Co2AlSi2(11-20)/monoclinic ZrO2(11-1) junction by r2SCAN+rVV10 (remark: this method failed a lab check: work of separation) => work of separation 1.24 J/m²
I4/mcm Cr5B3(001) on P-43m Cu3VSe4(100) by r2SCAN+rVV10 (remark: this method failed a lab check: work of separation) => work of separation 2.52 J/m²
I4/mmm Pt2Si(101) on P21/c La2Si2O7(001) by r2SCAN+rVV10 (remark: this method failed a lab check: work of separation) => work of separation 0.823 J/m²
Pm-3m YZn(110) on I-42d CuBSe2(101), fit 2 by r2SCAN+rVV10 (remark: this method failed a lab check: work of separation) => work of separation 1.99 J/m²
LaSeF(10-12)/AgGaSe2(110) junction by r2SCAN+rVV10 => work of separation 0.807 J/m², shortest distance across 2.44 Å, interface dipole -1.53 eV
CuAl(10-1)/YCu5(10-10) junction by r2SCAN+rVV10 => work of separation 3.25 J/m², shortest distance across 2.34 Å, contact potential 0.0342 eV
LuN(100)/WSe2(0001) junction by r2SCAN+rVV10 => work of separation 0.540 J/m², shortest distance across 3.12 Å, interface dipole -0.357 eV
Ag(110)/KNdS2(10-14) junction by r2SCAN+rVV10 (remark: this method failed a lab check: work of separation) => work of separation 1.02 J/m²